DFT results

Q: What does r2SCAN give for Cs2Na2LiBr5 [C2/m]?
A: The electron effective mass is 0.37 electron masses.

Q: What does r2SCAN give for neutral Zr on the Ti site (ZrTi) in Zr2TiMoC4 [C2/m] (32-atom cell, μ_i = μ_i(pure element))?
A: The formation energy is 0.19 eV.

Q: What does MS0 give for a (100) slab of UIrSi3 [I4mm] (6.2 Å thick layer) (remark: doubtful: it includes the strain energy of another functional's geometry)?
A: The surface energy is 1.41 J/m².

Q: What does r2SCAN+D3(BJ) give for F on the O site (FO) in MoOCl4 [I4] (substituted fraction x = 1/4)?
A: The net spin moment of the cell is 1 μB and the largest spin moment on one atom is 0.351 μB.

Task: estimate the HSE03+SOC result for a (100) slab of LaRuGe3 [I4mm] (6.6 Å thick layer).
Answer: work function 4.02 eV

Task: estimate the TPSSh result for Y on the Sb site (YSb) (6-fold site) in Sb4Te3 [R-3m] (substituted fraction x = 1/16) (remark: doubtful).
Answer: calculated widest gap near the Fermi level 0.252 eV and calculated gap between filled and empty levels 0.252 eV

Task: estimate the HSE06 result for neutral S on the Rh site (SRh) in AgRhSnS4 [Imma] (28-atom cell, μ_i = μ_i(pure element)) (remark: doubtful: it includes the strain energy of another functional's geometry).
Answer: formation energy 5.30 eV

Q: What does PBEsol give for a (100) slab of YMnVSi2 [I-4m2] (7.6 Å thick layer) (remark: doubtful)?
A: The magnetic moment is 0.09 μB per atom.

Q: What does PBEsol give for a neutral vacancy on the Ni sublattice (VNi) in Ba2PtNi [R3m] (28-atom cell, μ_i = μ_i(pure element))?
A: The formation energy is 0.31 eV.

Task: estimate the PBEsol result for a neutral vacancy on the C sublattice (VC) in CsBC4N4 [C2/c] (40-atom cell, μ_i = μ_i(pure element)).
Answer: formation energy 2.70 eV

Q: What does r2SCAN give for a (100) thin film of ZrAu2Al2 (~8 Å thick, outermost Al replaced by In) (remark: doubtful: the cells may differ in a second way, such as a distortion that only some of them made, so their differences needn't come from the stated change)?
A: The work function is 4.26 eV.

Q: What does r2SCAN give for the (100) surface of SrScP [P4/nmm] (10.4 Å film)?
A: The density of states within about 0.2 eV of the Fermi level is 0.764 states/eV per atom.